At the AMSET in r2SCAN with spin-orbit coupling level, Tl2HgSnSe4 [I-42m] (temperature: 300, carriers: holes, doping: 19) shows a μ_p at 300 K from AMSET of 21 cm² V⁻¹ s⁻¹ and a Seebeck coefficient calculated with AMSET at 300 K and a hole concentration of 10¹⁹ cm⁻³ of 226 μV/K.